gas-phase dissociation SnH(NMe2)2⁺ → SnH(NMe2) + NMe2⁺; ωB97M-V//ωB97X-D3(BJ) (remark: not checked against measurements; a ground state's spin is unsure; the ion is taken intact, though it has a lower isomer); 0 K dissociation energy: 3.47 eV
Sr (single atom) / free-standing pristine 1L 1H-WS2, at its landing site; r2SCAN+rVV10 (remark: this method missed its lab check); atom-to-midplane distance of the sheet: 3.84 angstrom
layered hexagonal (held flat) Al0.75Sc0.25N with Be on 4.17% of the cation sites and O on 4.17% of the anion sites, stress-free, one quasi-random Al34Sc12Be2N46O2 cell; r2SCAN+rVV10; CN_eff(Al): 4.5; average bond distance of Al to its bonded neighbors: 1.958 angstrom; CN_eff(Sc): 4.9; average bond distance of Sc to its bonded neighbors: 2.104 angstrom; CN_eff(Be): 2.7; average bond distance of Be to its bonded neighbors: 1.760 angstrom
polar orthorhombic (Pca21) ZrO2, (101) thin film under -2% epitaxial strain, equal biaxial, single-domain, Cartesian 1 along the longest lattice vector, 3 along +P with fluorite as the zero of polarization; r2SCAN+rVV10 (remark: not checked against measurements); piezoelectric tensor element e33: -2.02 C/m²; piezoelectric tensor element e31: -1.48 C/m²; piezoelectric tensor element e32: -2.36 C/m²; piezoelectric tensor element e15: -0.24 C/m²; piezoelectric tensor element e24: 0.70 C/m²
SiH3(NMe2) adsorbed on amorphous HfO2 with 6.7 F per nm², intact molecule, surface coverage 0.84 nm^-2; r2SCAN+rVV10 (remark: one small patch, and a learned potential made the glass; the surface is metastable, as it has a lower form); net charge of the adsorbed species by Bader partitioning: 0.08 e; E_vac(after adsorption) − E_vac(before adsorption): -0.74 eV
amorphous InGaZnO4 of low density (4.75 g/cm³), O atom (of a hydroxyl; neighbours Zn at 2.07 Å (which has 5 O), In at 2.09 Å (4 O); H at 0.968 Å; 0.97 Å from the defect) at an O vacancy holding two H (charge +2; as one H on metal and a hydroxyl; the missing O was bonded to 2 In, 1 Ga and 1 Zn; nearest metals Zn at 2.0 Å, Ga at 2.1 Å, In at 2.6 Å, In at 2.7 Å and Ga at 3.3 Å); LAK ΔSCF on r2SCAN geometries (remark: a learned potential made the glass; without the cell's charged background, about 0.2 eV higher per unit of positive charge); ΔBE(O 1s) relative to the O mean in the defect-free film: 2.02 eV
HF-mediated Si–O cleavage of Si(OH)3-OGe(OH)3 in water (cluster model for the oxide of SiGe), associative attack at 1 molar etchant, with 3 more water molecules included explicitly; r2SCAN-D4/SMD//B3LYP-D4 (remark: this method missed its lab check; the change with temperature is unreliable); log10 of the pseudo-first-order Eyring rate constant per bond in s⁻¹ at 80 °C and 1 mol/L etchant: 5.0
shorted thin-film capacitor of wurtzite-structured Al0.67Sc0.33N(0001) with Ti-terminated TiN(111) as top and bottom electrodes, 8 cation planes thick, ordered alloy with zigzag chains of the rarer cation, rock-salt TiN strained to fit the film, abrupt single-domain model, with 2/3 N added for each outermost cation at its top interface, polarized toward the top interface; r2SCAN+rVV10 (remark: the same calculation in HSE06 missed its lab check; the electrode is strained by up to 5.6%); n-type SBH (polarization away from the interface): 0.62 eV; conduction-band offset from the electrode Fermi level (P toward the interface): 1.76 eV; hole Schottky barrier height with polarization pointing away from the interface: 2.72 eV; EF − EV at the interface that the polarisation points towards: 1.57 eV
wurtzite GaN with Gd on 8.33% of the cation sites, (0001) film at +1% biaxial strain, one quasi-random Ga44Gd4N48 cell; r2SCAN+rVV10; CN_eff(Ga): 4.0; average bond distance of Ga to its bonded neighbors: 1.962 angstrom; CN_eff(Gd): 4.1; average bond distance of Gd to its bonded neighbors: 2.241 angstrom; CN_eff(N): 3.8; average bond distance of N to its bonded neighbors: 1.970 angstrom
wurtzite ZnO (space group P63mc), interstitial O, charge +1, spin 1/2, about C1 symmetry, nucleus: O with 4 Zn at 1.93 to 1.99 Å, 2.7 Å from the atom with the most spin; HSE06; smallest-magnitude principal value of the ¹⁷O hyperfine tensor: -0.58 MHz; ¹⁷O HFC principal value Aii (second largest in magnitude): -0.71 MHz; largest-magnitude principal value of the ¹⁷O hyperfine tensor: -8.99 MHz; core-polarization contribution to the ¹⁷O isotropic hyperfine coupling constant: 2.12 MHz
an isolated pair of neutral Ne and Hf atoms, lowest electronic state found, relative to the separate atoms; scalar-relativistic MP2 (remark: not checked against measurements); interatomic potential energy U(r) at r = 0.6 Å: 566.6 eV; interatomic potential energy U(r) at r = 0.7 Å: 319.3 eV
H-terminated Si(001)-(2×1), reaction Ge2H6(g) + H* → GeH3* + GeH4(g) (exchange with a surface group; the molecule's Ge atom gives one of its own H atoms to the leaving group, and takes the surface's) at a surface Ge atom next to Si, surface cell area 2.36 nm²; ωB97M-V//r2SCAN+rVV10 (remark: not checked against measurements); energy of adsorption before reaction, with negative values for bound states: -0.49 eV; energy change on going from the separated reactants to the separated products: -0.30 eV; ΔE_rxn from the separated reactants to the adsorbed products, prior to desorption: -0.58 eV; E_des (product): 0.28 eV
chlorine substituting for oxygen in amorphous indium gallium zinc oxide (In:Ga:Zn = 4:1:1), charge -1, as a chloride ion, with two electrons trapped near it, with Cl bonded to In at 2.55 Å, In at 2.69 Å, In at 2.79 Å, In at 2.80 Å; r²SCAN (remark: a learned potential made the glass; in a larger cell the conduction band may take its electrons); ω_max of the defect (harmonic, host fixed): 254 cm⁻¹; atoms-in-molecules (AIM) charge on that chlorine atom: -0.68 e
Rh(111): SiHOC(CH3)(CHC(CH3)(O))* -> SiOC(CH3)(CHC(CH3)(O))* + H*; optB88-vdW//rev-vdW-DF2 (remark: not checked against measurements); reaction energy at infinite separation of the adsorbed species: -0.03 eV
F adatom on Mo(110) precovered with 3.6 F atoms per nm², 1.12 nm² surface supercell; RPBE//rev-vdW-DF2 (remark: the same calculation in rev-vdW-DF2 missed its lab check on clean surfaces); adsorption energy, with more negative values meaning stronger binding: -4.77 eV; weakening of adsorption relative to the clean surface (positive if weaker): -0.15 eV
amorphous oxide of In and Ga in the atomic ratio 2:1, O atom (bonded to 2 In and 1 Ga at 1.88 to 2.14 Å), pristine, quenched model 2; LAK on r2SCAN geometries (remark: such values missed their lab check; a learned potential made the glass); NQCC C_Q for ¹⁷O: 5.56 MHz
amorphous SiO2 with 4.1 OH per nm², Al atom (in C2H6Al; bonded to 2 C, and to 2 O of the surface) of reacted AlHMe2 (split into C2H6Al (on O) and H (on Si)), coverage 0.69 per nm²; PBEsol ΔSCF on r2SCAN+rVV10 geometries (remark: not checked against measurements; one small patch, and a learned potential made the glass; the surface is metastable, as it has a lower form; other products may be lower); core-level Al 2p3/2 binding-energy shift (relative to Al bonded to H and 2 C in gaseous AlHMe2): -0.77 eV
the gas-phase dissociative ionization e⁻ + InMe(nBu) → In(nBu)⁺ + CH3 + 2 e⁻; CCSD(T)//ωB97X-D3(BJ) (remark: not checked against measurements); reaction threshold energy from thermochemistry at 0 K: 8.00 eV
aqueous reaction between HF and Si(OH)3-CH2SiH3 (a cluster analogue of SiC or SiCO) that breaks the Si–C linkage, 2 extra explicit H2O, [etchant] = 1 M, associative alternative to the lowest pathway found; PBE0-D3(BJ)/SMD//B3LYP-D4 (remark: this method missed its lab check); Gibbs energy of activation at 25 °C taken as the largest increase from the reactants or any preceding minimum: 163.9 kJ/mol
ZnH⁻ formation through loss of neutral CF3 in DEA to gaseous ZnH(CF3); ωB97M-V//ωB97X-D3(BJ) (remark: not checked against measurements); reaction threshold energy from thermochemistry at 0 K: 2.39 eV
W_4 on fully CH3-terminated Si(111) (one CH3 on each top Si atom), most favorable adsorption geometry found, cluster unreacted with the surface; GGA-PBEsol (remark: the same calculation in r2SCAN+rVV10 missed its lab check; may include a change of the surface itself; rests on an intact structure that is metastable against reacting with the surface); energy cost of splitting off one atom as an isolated adatom: 5.97 eV
amorphous Ga-Zn oxide (Ga:Zn = 1:5), Zn atom (bonded to 5 O; to 4 O without the defect; 3.55 Å from the defect) at an O vacancy (charge +2; the missing O was bonded to 1 Ga and 3 Zn; nearest metals Zn at 2.3 Å, Zn at 2.4 Å, Ga at 2.7 Å, Zn at 2.7 Å and Zn at 3.2 Å); HSE06 on r2SCAN geometries (remark: such values missed their lab check; a learned potential made the glass; the sign means little, as η is near 1); ⁶⁷Zn quadrupole coupling constant (C_Q): 16.9 MHz
β-Si3N4, substitutional Sn impurity at the Si site (SnSi), μ_tot(q = -1) = 1 μB, μ_tot(q = -2) = 0 μB; r²SCAN (remark: one charge is never the lowest (negative U); it has rearranged away from the named sites; one vibration describes it poorly; such values missed their lab check); Huang–Rhys S of the final charge state -1 after a vertical transition at the geometry of charge state -2: 43; effective vibrational quantum ħΩ at charge -1 along the generalized coordinate Q between charge states -1 and -2: 22 meV; Huang–Rhys S of the final charge state -2 after a vertical transition at the geometry of charge state -1: 150; effective vibrational quantum ħΩ at charge -2 along the generalized coordinate Q between charge states -1 and -2: 17 meV; full width at half maximum of the emission band at 0 K for hole capture at charge -2: 0.41 eV
amorphous In-Zn oxide (In:Zn = 1:2), H atom (of a hydroxyl; nearest O at 1.020 and 1.53 Å; its O has Zn at 2.00 Å (which has 4 O), In at 2.17 Å (6 O), In at 2.24 Å (6 O)) at interstitial H (charge +1; as a hydroxyl; nearest metals Zn at 2.3 Å, Zn at 2.4 Å, In at 2.4 Å, Zn at 2.4 Å and In at 2.8 Å); LAK on r2SCAN geometries (remark: such values missed their lab check, which had only other elements; a learned potential made the glass); ²H NMR quadrupolar coupling parameter C_Q: 0.142 MHz; asymmetry ηQ of the quadrupole coupling tensor: 0.06